compound; case; theory; remark; result
CH3Br adsorbed on the Mo/N-terminated (001) surface of β-Mo2N; -; rev-vdW-DF2; this method missed its lab check; "adsorbate binding energy (negative = attractive) -0.86 eV; ΔE_form with CH4, HBr and H2 gases as the energy reference -0.10 eV"
atomic nitrogen on chlorine-terminated silicon (111) with one chlorine per top-layer silicon atom; adsorbate surface density 0.87 × 10¹⁸ m⁻²; r²SCAN+rVV10; "not checked against measurements; a bond of the surface opens"; "electronic adsorption energy ΔE_ads, exothermic negative -3.96 eV; adsorption energy referenced to half a gas-phase N2 molecule 0.83 eV"
Cl/rutile-GeO2(110) (clean surface); adsorbate surface density 0.93 × 10¹⁸ m⁻²; RPBE-D3//r²SCAN+rVV10; "not checked against measurements; depends on the slab's thickness"; "electronic adsorption energy ΔE_ads, exothermic negative -1.03 eV; adsorption energy referenced to half a gas-phase Cl2 molecule 0.27 eV"
H2S on the hydroxylated (-111) facet of monoclinic-phase HfO2 bearing both terminal (2.3 nm⁻²) and bridging (2.3 nm⁻²) OH; undissociated, 0.76 molecules/nm²; RPBE-D3//r²SCAN+rVV10; not checked against measurements; electronic adsorption energy ΔE_ads, exothermic negative -0.80 eV
B(OEt)3 adsorbed on bare Cu(111); undissociated, 0.67 molecules/nm²; vdW-DF2; the same calculation in r2SCAN+rVV10 missed its lab check; electronic adsorption energy ΔE_ads, exothermic negative -0.73 eV
HNMe2 adsorbed on bare rutile SnO2(110); coverage 0.78 per nm², intact; HSE06-D3//r²SCAN+rVV10; depends on the slab's thickness; electronic adsorption energy ΔE_ads, exothermic negative -2.36 eV
HCHO adsorbed at the bare (101) facet of anatase-phase TiO2; undissociated, 0.86 molecules/nm²; HSE06-D3//r²SCAN+rVV10; -; electronic adsorption energy ΔE_ads, exothermic negative -1.12 eV
SiH4 on the silicon-terminated (021) surface of C49-phase TiSi2 (lattice parameters a < c < b); -; optB88-vdW//rev-vdW-DF2; the same calculation in rev-vdW-DF2 missed its lab check; adsorbate binding energy (negative = attractive) -0.21 eV
SiH4 adsorbed on AlN(0001), with three F for every four top Al atoms; coverage 1.00 per nm², intact; rev-vdW-DF2//r²SCAN+rVV10; "not checked against measurements; the slab has an unscreened polarization field; a bond of the surface opens"; electronic adsorption energy ΔE_ads, exothermic negative -0.67 eV
Al(CH3CH(CH2)CH3)2Cl* on Al-terminated Al3Ti(110); -; r²SCAN+rVV10//rev-vdW-DF2; "the same calculation in rev-vdW-DF2 missed its lab check; some starts fell apart, so it may be short-lived"; "adsorbate binding energy (negative = attractive) -1.57 eV; reaction energy to form it from solid aluminum and gaseous CH4, HCl and H2 3.04 eV"
SiH3(NiPr2) on a (2×2)-O overlayer at hcp hollows on Ru(0001), θ_O = 1/4 ML; undissociated, 0.99 molecules/nm²; rev-vdW-DF2; "not checked against measurements; at best metastable, as a reacted form is lower in r2SCAN+rVV10"; electronic adsorption energy ΔE_ads, exothermic negative -1.38 eV
cyclo[CH(CH3)CH2CH2CH2CH2] adsorbed on Sc/Si-terminated ScSi(010) (axes c < a < b); -; r²SCAN+rVV10//rev-vdW-DF2; the same calculation in rev-vdW-DF2 missed its lab check; "adsorbate binding energy (negative = attractive) -0.72 eV; E_f (vs. CH4(g), H2(g)) 3.83 eV"
WCl6 adsorbed on Si-terminated tetragonal WSi2(112) precovered with 18.5 W per nm²; 1.24 nm² cell; optB88-vdW//rev-vdW-DF2; "the same calculation in rev-vdW-DF2 missed its lab check on clean surfaces; an adsorbed state may be short-lived; it may split as it lands; the layer is metastable"; adsorbate binding energy (negative = attractive) -5.63 eV
F adatom on Rh(111) precovered with 9.9 AlF per nm²; 1.01 nm² surface supercell; rev-vdW-DF2; "this method missed its lab check on clean surfaces; the layer rearranges into a higher form than its reference, and a lower one may exist"; "adsorbate binding energy (negative = attractive) -2.25 eV; ΔE_ads relative to the clean surface (positive = weaker adsorption) 1.52 eV"
HF adsorbate on a clean amorphous Al2O3 substrate; undissociated, 0.90 molecules/nm²; rev-vdW-DF2//r²SCAN+rVV10; "not checked against measurements; one small patch, and a learned potential made the glass; at best metastable, as a reacted form is lower in r2SCAN+rVV10"; electronic adsorption energy ΔE_ads, exothermic negative -0.90 eV
atomic fluorine adsorbed on the Ge(100)-(2×1) surface with one SH and one H per dimer, all SH groups on the same side of the dimer row; adsorbate surface density 0.78 × 10¹⁸ m⁻²; RPBE-D3//r²SCAN+rVV10; "not checked against measurements; a bond of the surface opens"; "electronic adsorption energy ΔE_ads, exothermic negative -3.34 eV; adsorption energy referenced to half a gas-phase F2 molecule -2.36 eV"
SiH3OC(CH3)(CHC(CH3)(O)) adsorbed on the Mo(321) surface; -; RPBE//rev-vdW-DF2; "the same calculation in rev-vdW-DF2 missed its lab check; a lower, chelated state may have been missed; some starts fell apart, so it may be short-lived"; "adsorbate binding energy (negative = attractive) -2.53 eV; ΔE_f [CH4(g)/H2O(g)/SiH4(g)/H2(g) reference] 3.67 eV"
AlH3(N(CH3)3) adsorbed on Al-terminated RuAl(100); -; rev-vdW-DF2; this method missed its lab check; "adsorbate binding energy (negative = attractive) -2.11 eV; reaction energy to form it from solid aluminum and gaseous CH4, NH3 and H2 0.50 eV"
adsorbed AlH(CH3)I on Al-terminated θ-CuAl2(001); -; RPBE//rev-vdW-DF2; the same calculation in rev-vdW-DF2 missed its lab check; "adsorbate binding energy (negative = attractive) -1.25 eV; reaction energy to form it from solid aluminum and gaseous CH4, HI and H2 -1.14 eV"
O2(ads) on Mo5Si3(110) with Si termination; -; RPBE//rev-vdW-DF2; "the same calculation in rev-vdW-DF2 missed its lab check; some starts fell apart, so it may be short-lived"; "adsorbate binding energy (negative = attractive) -2.19 eV; E_f (vs. H2O(g), H2(g)) 2.53 eV"
Sn(NMe2)4 adsorbed on Si0.5Ge0.5(100)-(2×1), with one Cl on each dimer atom; coverage 0.82 per nm², intact; RPBE-D3//r²SCAN+rVV10; "not checked against measurements; the gap nearly closes, so it's sensitive to the cell and method; one random arrangement of the alloy"; electronic adsorption energy ΔE_ads, exothermic negative -0.56 eV
dimethylamine, (CH3)2NH, on the bare Ta (110) face; undissociated, 0.81 molecules/nm²; rev-vdW-DF2; the same calculation in r2SCAN+rVV10 missed its lab check; electronic adsorption energy ΔE_ads, exothermic negative -1.23 eV
W(NtBu)2(NMe2)2 adsorbed on a free monolayer of h-BN; coverage 0.74 per nm², intact; rev-vdW-DF2//r²SCAN+rVV10; not checked against measurements; electronic adsorption energy ΔE_ads, exothermic negative -0.74 eV
iPrOH adsorbed on bare Ir(111); coverage 0.98 per nm², intact; vdW-DF2; the same calculation in r2SCAN+rVV10 missed its lab check; electronic adsorption energy ΔE_ads, exothermic negative -0.60 eV
atomic O adsorbed on α-cristobalite SiO2(101) with 4.9 Si-CH3 per nm²; adsorbate surface density 0.61 × 10¹⁸ m⁻²; RPBE-D3//r²SCAN+rVV10; "not checked against measurements; at best metastable, as a reacted form is lower in r2SCAN+rVV10"; "electronic adsorption energy ΔE_ads, exothermic negative -0.14 eV; adsorption energy referenced to half a gas-phase O2 molecule 2.75 eV"
GaMe3 adsorbed on TiN(111), with a full layer of NH in the places of the next N; undissociated, 1.08 molecules/nm²; r²SCAN+rVV10; "not checked against measurements; an idealized termination"; electronic adsorption energy ΔE_ads, exothermic negative -0.61 eV
Ti(NMe2)4 adsorbed on amorphous Si3N4 with 4.3 NH2 and 4.3 NH per nm²; undissociated, 0.86 molecules/nm²; ωB97M-V//r²SCAN+rVV10; "not checked against measurements; partly dissociated, with a bond stretched by over 18%; one small patch, and a learned potential made the glass; the surface is metastable, as it has a lower form; a bond of the surface opens"; electronic adsorption energy ΔE_ads, exothermic negative -1.25 eV
BCl3 on the unhydroxylated clean wz-ZnO(10-10) surface; undissociated, 0.75 molecules/nm²; HSE06-D3//r²SCAN+rVV10; "not checked against measurements; at best metastable, as a reacted form is lower in r2SCAN+rVV10"; electronic adsorption energy ΔE_ads, exothermic negative -2.77 eV
SiMe3(NHSiMe3) adsorbed on bare MgO(100); coverage 0.71 per nm², intact; RPBE-D3//r²SCAN+rVV10; not checked against measurements; electronic adsorption energy ΔE_ads, exothermic negative -1.04 eV
adsorbed WBr5 on W(110); -; r²SCAN+rVV10//rev-vdW-DF2; "the same calculation in rev-vdW-DF2 missed its lab check; some starts fell apart, so it may be short-lived"; "adsorbate binding energy (negative = attractive) -6.75 eV; formation energy (reference species: W(s), HBr(g), H2(g)) -7.74 eV"
C2H4/CoSi2(111) adsorption system, bare substrate with Si-Co-Si trilayer termination; undissociated, 0.91 molecules/nm²; RPBE; "not checked against measurements; distant slab atoms move, so it may depend on the cell's size"; electronic adsorption energy ΔE_ads, exothermic negative -0.53 eV
atomic H adsorbed on hydroxylated β-Ga2O3(010), with 5.8 terminal OH and 5.8 bridging OH per nm²; adsorbate surface density 0.73 × 10¹⁸ m⁻²; rev-vdW-DF2//r²SCAN+rVV10; "not checked against measurements; a self-trapped state could be lower; the gap nearly closes, so it's sensitive to the cell and method"; "electronic adsorption energy ΔE_ads, exothermic negative -1.89 eV; adsorption energy referenced to half a gas-phase H2 molecule 0.54 eV"